Calculated properties

r2SCAN meta-GGA run on Na₂CuSbS₃ (No. 14) finished: mean Bader charge on sodium atoms = 0.87 e, mean Bader charge on copper atoms = 0.42 e, mean Bader charge on antimony atoms = 1.12 e, mean Bader charge on sulfur atoms = -1.09 e
r2SCAN+rVV10 run on Sr6PtSb2 (P-62m) finished: mean Bader atomic volume of strontium = 23.5 Å³, mean Bader atomic volume of platinum = 58.6 Å³, mean Bader atomic volume of antimony = 56.7 Å³
r2SCAN+rVV10 run on MgGeI₄ (No. 12) finished: m_e*[010] = 0.22 m_e, effective electron mass at 2° to the ab-plane normal = 0.52 m_e, conduction-band effective mass at 2° from the a axis = 1.3 m_e
r2SCAN+rVV10 run on KNaNbBr6 (P-31c) finished: shortest Nb–Br distance = 2.58 Å, shortest Na–Br distance = 2.91 Å, shortest K–Br distance = 3.21 Å
r2SCAN meta-GGA run on ScMg₄Ag₅ (No. 123) finished: hyperbolic bandwidth = 0.00 eV, ⟨ε_2^inter⟩ (800–2500 nm) = 29
r2SCAN meta-GGA run on Sc2PtAuGe2 (P3m1) finished: elastic stiffness constant C11 = 215 GPa, elastic stiffness constant C12 = 144 GPa, elastic stiffness constant C13 = 69.8 GPa, elastic stiffness constant C33 = 166 GPa, elastic stiffness constant C44 = 63.8 GPa, elastic stiffness constant C14 = 3.1 GPa
r2SCAN meta-GGA run on YMg₂Ru (No. 63) finished: maximum ρλ over the transport axes = 19.4 ×10⁻¹⁶ Ω m²
r2SCAN+U+rVV10 run on HgTi₂I₆ (No. 12) finished: Ti spin moment magnitude (with SOC) = 0.97 μB, total m_s (with SOC) = 2.01 μB per formula unit